r2SCAN predicts that a (511)-oriented Nb2 Re3 Ta1 surface (Cmmm) has an E_vac − EF of 4.34 eV.